DFT-r2SCAN predicts that Ga substituting for In in Ag2InSe2S (Cc) (1 in 6) has a density of states within about 0.4 eV of the Fermi level of 0.523 states/eV per atom.